CrThN2 [P4/mmm] / r2SCAN / G-modulus: 121 GPa / E: 298 GPa
monoclinic Ti2Pr2O7 / r2SCAN / G-modulus: 76 GPa / E: 197 GPa
Cu2ZnSiSe3S [P1] / r2SCAN / G-modulus: 33 GPa / E: 87 GPa
Al5CuSe8 [F-43m] / r2SCAN / G-modulus: 38 GPa / E: 97 GPa